Computed values

According to PET-OMat-S (machine-learned potential), orthorhombic Ga2MnSbO8 in Cmmm has a bulk elastic modulus of 170 GPa.